DFT results

At the PBEsol level, Cd2MgS3 (Cc) shows a Debye temperature from elastic wave velocities of 244.7 K.